| crystal | symmetry | theory | formation energy [eV per atom] |
|---|---|---|---|
| KSmO2 | I41/amd, #141 | r2SCAN+rVV10 | -2.8 |
| IrTe | R-3m, #166 | r2SCAN+D4 | 0.1 |
| BaCdSbF | P4/nmm, #129 | r2SCAN+rVV10 | -2.0 |
| LiMoOF4 | P4/n | r2SCAN+U+rVV10 | -2.7 |